Calculated properties

| formula | symmetry | case | functional | remark | Δγ per 1% of sites (dilute random solution estimate) [mJ/m²] |
|---|---|---|---|---|---|
| Ru | Fm-3m | S on Ru's site at the intrinsic stacking fault on (111) | r²SCAN (VASP) | this method missed its lab check; the reference site may not be converged; a lower structure may be missing | 33.1 |
| Re | P63/mmc | Ir on Re's site at the I2 stacking fault on (0001) | r2SCAN | this method missed its lab check | 20.2 |
| Ti | P63/mmc | La on Ti's site at the I2 stacking fault on (0001) | r2SCAN | this method missed its lab check | -30.3 |
| Os | P63/mmc | Al on Os's site at the I2 stacking fault on (0001) | r2SCAN | this method missed its lab check; the reference site may not be converged | -28.2 |